MgLa2BaO5 (Immm, No. 71) by r2SCAN meta-GGA => modulus of elasticity in shear 56 GPa, modulus of elasticity in tension 145 GPa
Co4MnGe6 (P-3m1, No. 164) by r2SCAN meta-GGA => modulus of elasticity in shear 26 GPa, modulus of elasticity in tension 72 GPa
SmCeSi (I4/mmm, No. 139) by r2SCAN+rVV10 => modulus of elasticity in shear 49 GPa, modulus of elasticity in tension 118 GPa
Ta3S2 (Aem2, No. 39) by r2SCAN+rVV10 => modulus of elasticity in shear 79 GPa, modulus of elasticity in tension 199 GPa
K2Pb3C3O9F2 (P6_3/mmc, No. 194) by r2SCAN+rVV10 => modulus of elasticity in shear 22 GPa, modulus of elasticity in tension 59 GPa
VTi5C3 (C2/m, No. 12) by r2SCAN meta-GGA => modulus of elasticity in shear 66 GPa, modulus of elasticity in tension 172 GPa
Fe3Tc7 (P2_1, No. 4) by r2SCAN meta-GGA => modulus of elasticity in shear 74 GPa, modulus of elasticity in tension 201 GPa
spinel CdY2Se4 by r2SCAN meta-GGA => modulus of elasticity in shear 20 GPa, modulus of elasticity in tension 53 GPa
tetradymite-type Sb2Te2Se (R-3m) by r2SCAN+D4 => modulus of elasticity in shear 18 GPa, modulus of elasticity in tension 45 GPa
Fe2Cs3F9 (P6_3/mmc, No. 194) by r2SCAN+U => modulus of elasticity in shear 12 GPa, modulus of elasticity in tension 31 GPa
Pd3Ca2Ge (R-3m, No. 166) by r2SCAN+rVV10 => modulus of elasticity in shear 39 GPa, modulus of elasticity in tension 103 GPa
Cu2TmGe2 (I4/mmm, No. 139) by r2SCAN meta-GGA => modulus of elasticity in shear 60 GPa, modulus of elasticity in tension 154 GPa
CdNaSbS3 (C2/c, No. 15) by r2SCAN meta-GGA => modulus of elasticity in shear 15 GPa, modulus of elasticity in tension 37 GPa
HgCo2Gd2 (Cmmm, No. 65) by r2SCAN meta-GGA => modulus of elasticity in shear 32 GPa, modulus of elasticity in tension 83 GPa
ordered NiGe0.125Si0.875 (P-1, No. 2) by r2SCAN meta-GGA => modulus of elasticity in shear 87 GPa, modulus of elasticity in tension 224 GPa
Al5Ag (P-3m1, No. 164) by r2SCAN meta-GGA => modulus of elasticity in shear 30 GPa, modulus of elasticity in tension 81 GPa
AuLa4Te3 (Cmmm, No. 65) by r2SCAN+rVV10 => modulus of elasticity in shear 26 GPa, modulus of elasticity in tension 67 GPa
SmTaB4 (Pbam) by r2SCAN+rVV10 => modulus of elasticity in shear 188 GPa, modulus of elasticity in tension 437 GPa
Pd5TiSi (P4/mmm, No. 123) by r2SCAN meta-GGA => modulus of elasticity in shear 76 GPa, modulus of elasticity in tension 202 GPa
CuPt-ordered Ga0.5Al0.5As by GGA-PBEsol => modulus of elasticity in shear 41 GPa, modulus of elasticity in tension 103 GPa
Pd6TaMg (P4/mmm, No. 123) by r2SCAN meta-GGA => modulus of elasticity in shear 75 GPa, modulus of elasticity in tension 196 GPa
Ta2VC3 (C2/m) by GGA-PBEsol => modulus of elasticity in shear 225 GPa, modulus of elasticity in tension 549 GPa
PrScSi (I4/mmm) by r2SCAN+rVV10 => modulus of elasticity in shear 49 GPa, modulus of elasticity in tension 119 GPa
OsCd23Hg8Te32 (P222, No. 16) by r2SCAN+rVV10 => modulus of elasticity in shear 13 GPa, modulus of elasticity in tension 34 GPa
InZn2AgS4 (I-4, No. 82) by r2SCAN+rVV10 => modulus of elasticity in shear 23 GPa, modulus of elasticity in tension 63 GPa
In8TcP7F48 (P1, No. 1) by r2SCAN meta-GGA => modulus of elasticity in shear 5 GPa, modulus of elasticity in tension 12 GPa
CaNbN2 (R-3m) by r2SCAN meta-GGA => modulus of elasticity in shear 147 GPa, modulus of elasticity in tension 357 GPa
Mg3Pt5 (Cmmm) by r2SCAN+rVV10 => modulus of elasticity in shear 77 GPa, modulus of elasticity in tension 202 GPa
YSrLiS3 (C2/m, No. 12) by r2SCAN meta-GGA => modulus of elasticity in shear 37 GPa, modulus of elasticity in tension 92 GPa
Ca3AgV4P8O32 (C2/m, No. 12) by r2SCAN+U => modulus of elasticity in shear 51 GPa, modulus of elasticity in tension 126 GPa
Cu2BiLa3O8 (P4mm, No. 99) by r2SCAN meta-GGA => modulus of elasticity in shear 57 GPa, modulus of elasticity in tension 151 GPa
tristrontium aluminate (R-3, No. 148) by r2SCAN+rVV10 => modulus of elasticity in shear 53 GPa, modulus of elasticity in tension 135 GPa